Sr2CuO3 (Immm, No. 71), -1% biaxial strain in the (010) plane by optB88-vdW => electronic density of states near the Fermi level (within about 0.2 eV) 0.117 states/eV per atom